Computed values

formula, symmetry, case, functional, remark, result
Mo3IrO8, R-3, -0.8% (0001) biaxial strain, r2SCAN meta-GGA, -, DOS within ~0.4 eV of EF 0.217 states/eV per atom; spin polarization near EF 83.93 %; largest on-site spin moment 1.073 Bohr magnetons
Sr2TiNbO6, P4/mmm, "+3% (001) biaxial strain, out-of-plane dimension fixed", r2SCAN meta-GGA, -, lowest optical phonon frequency at Γ (imaginary shown as negative) 58.84 cm⁻¹
Ba4Fe2CuBi8, I-42m, -, DFT (PBE), -, volume per atom 33.6 Å^3/atom
SnGe3Se8, P-4, -, PET-MAD-S 1.6 (machine-learned potential), -, shear modulus (VRH average) 12.19 GPa; modulus of elasticity (Hill average) 30.26 GPa; c11 33.16 GPa; c12 2.84 GPa; c13 20.99 GPa; c33 38.30 GPa
chalcopyrite LiInTe2, I-42d, +1.5% (001) biaxial strain, SevenNet-l3i5 (machine-learned potential), without LO-TO splitting, maximum zone-center phonon frequency (no LO-TO splitting) 295 cm⁻¹
ScIn2Al3N6, P3m1, -, DFT (PBEsol), -, directionally averaged hole effective mass (harmonic mean) 0.580 m_0
CoCu, P-6m2, +2% [11-20] uniaxial strain, DFT (PBEsol), -, volume per atom 11.0 Å^3/atom
ZnSnN2, P3m1, -, PET-OMAD-S+D3(BJ) (machine-learned potential), -, E_form -0.04 eV/atom